W2O3(PO4)2 (Pnma), Nb on the W site (NbW), crystallographic site 4c, frac. coords. [0.2, 0.25, 0.6] by r2SCAN with HSE06 band edges -> unpaired electrons (charge +2) 1, unpaired electrons (charge +1) 0.00, unpaired electrons (charge 0) 1, unpaired electrons (charge -1) 0.00
BaNb2O6 (Pbam), K on the Ba site (KBa) by r2SCAN with HSE06 band edges -> unpaired electrons (charge +2) 1, unpaired electrons (charge +1) 0.00, unpaired electrons (charge 0) 1, unpaired electrons (charge -1) 0.00
Y2Mo3O12 (P-421m), Y self-interstitial (Y_i) by r2SCAN with HSE06 band edges -> unpaired electrons (charge +3) 0.00, unpaired electrons (charge +2) 1, unpaired electrons (charge +1) 2, unpaired electrons (charge 0) 3
AgIn3P2Te2 (P-4m2), O on P's site by r2SCAN+rVV10 with HSE06 band edges (remark: further charges may be stable) -> unpaired electrons (charge 0) 1, unpaired electrons (charge -1) 0.00
Sr3Ta6Si4O26 (P-62m), W on the Ta site (WTa) by r2SCAN with HSE06 band edges (remark: further charges may be stable) -> unpaired electrons (charge +1) 0.00, unpaired electrons (charge 0) 1
Cd4ZnSe5 (R3m), Zn vacancy defect (VZn) by r2SCAN+rVV10 with HSE06 band edges -> unpaired electrons (charge +2) 0.00, unpaired electrons (charge 0) 0.00, unpaired electrons (charge -1) 1, unpaired electrons (charge -2) 0.00
BaHfF6 (Cmme), S on the F site (SF), 8m site at (0, 0.07, 0.16) by r2SCAN with HSE06 band edges (remark: further charges may be stable) -> unpaired electrons (charge +3) 0.00, unpaired electrons (charge +1) 0.00, unpaired electrons (charge 0) 1, unpaired electrons (charge -1) 0.00
MgAl2S4 (R-3m), Al vacancy defect (VAl) by r2SCAN+rVV10 with HSE06 band edges (remark: further charges may be stable) -> unpaired electrons (charge +1) 0.00, unpaired electrons (charge 0) 1, unpaired electrons (charge -1) 0.00, unpaired electrons (charge -3) 0.00
CsY(SeO4)2 (P-3m1), F on the O site (FO), 2d position, fractional coordinates 1/3, 2/3, 0.09 by r2SCAN with HSE06 band edges (remark: The perfect crystal gains by a distortion that a defect or a carrier set off in another calculation, so it is probably unstable at 0 K, and these numbers are for the undistorted form) -> unpaired electrons (charge +1) 0.00, unpaired electrons (charge 0) 1, unpaired electrons (charge -1) 0.00
Ge(SO3)2 (P21/c), C on the O site (CO), crystallographic site 4e, x/a = 0.28, y/b = 0.17, z/c = 0.97 by r2SCAN with HSE06 band edges -> unpaired electrons (charge +4) 0.00, unpaired electrons (charge +1) 1, unpaired electrons (charge 0) 0.00, unpaired electrons (charge -1) 1, unpaired electrons (charge -2) 0.00
tetragonal AgInSe2, In self-interstitial (In_i) by r2SCAN+rVV10 with HSE06 band edges (remark: further charges may be stable) -> unpaired electrons (charge +3) 0.00, unpaired electrons (charge +2) 1, unpaired electrons (charge +1) 0.00
BaNiO2 (Cmcm), Cl on the O site (ClO) by r2SCAN with HSE06 band edges -> unpaired electrons (charge +1) 0.00, unpaired electrons (charge 0) 1, unpaired electrons (charge -1) 0.00
BaNbSbO6 (P-31c), Cr on the Nb site (CrNb) by r2SCAN with HSE06 band edges -> unpaired electrons (charge +1) 0.00, unpaired electrons (charge 0) 1, unpaired electrons (charge -1) 2
SnF4 (I4/mmm), F vacancy defect (VF), crystallographic site 4e, x/a = 0, y/b = 0, z/c = 0.25 by r2SCAN+rVV10 with HSE06 band edges -> unpaired electrons (charge +1) 0.00, unpaired electrons (charge 0) 1, unpaired electrons (charge -1) 0.00
orthorhombic SiP2 (Pbam), O on the P site (OP), Wyckoff site 4g, x = 0.17, y = 0.3, z = 0 by r2SCAN+rVV10 with HSE06 band edges -> unpaired electrons (charge +1) 0.00, unpaired electrons (charge 0) 1, unpaired electrons (charge -1) 0.00
Y2ZnO4 (C2/m), Y on the Zn site (YZn) by r2SCAN with HSE06 band edges -> unpaired electrons (charge +1) 0.00, unpaired electrons (charge -1) 0.00, unpaired electrons (charge -2) 1, unpaired electrons (charge -3) 0.00
reidite (ZrSiO4) (I41/a), Zr vacancy defect (VZr) by r2SCAN with HSE06 band edges (remark: further charges may be stable) -> unpaired electrons (charge +2) 0.00, unpaired electrons (charge +1) 1, unpaired electrons (charge 0) 0.00, unpaired electrons (charge -3) 1, unpaired electrons (charge -4) 0.00
wurtzite InP (P63mc), V on In's site by r2SCAN+rVV10 with HSE06 band edges -> unpaired electrons (charge +1) 1, unpaired electrons (charge 0) 2
Ca4Si2O7F2 (P21/c), N on the O site (NO), crystallographic site 4e, x/a = 0.44, y/b = 0.23, z/c = 0.62 by r2SCAN with HSE06 band edges (remark: further charges may be stable) -> unpaired electrons (charge 0) 1, unpaired electrons (charge -1) 0.00
2H-MoSe2, Mo on the Se site (MoSe) by r2SCAN+rVV10 with HSE06 band edges -> unpaired electrons (charge +1) 1, unpaired electrons (charge 0) 2, unpaired electrons (charge -1) 1
La3YO6 (R-3), vanadium on the Y site, site 3a: 0 0 0 by r2SCAN with HSE06 band edges -> unpaired electrons (charge +2) 0.00, unpaired electrons (charge +1) 1, unpaired electrons (charge 0) 2, unpaired electrons (charge -1) 3
Na4PbO4 (P-1), Mn on the Pb site (MnPb) by r2SCAN with HSE06 band edges (remark: further charges may be stable) -> unpaired electrons (charge +2) 1, unpaired electrons (charge +1) 2
K2(OH)Br (P21/m), Br vacancy by r2SCAN with HSE06 band edges -> unpaired electrons (charge +1) 0.00, unpaired electrons (charge 0) 1
Ba3ZnPtO6 (R-3c), N on the O site (NO) by r2SCAN with HSE06 band edges -> unpaired electrons (charge +1) 2, unpaired electrons (charge 0) 1, unpaired electrons (charge -1) 0.00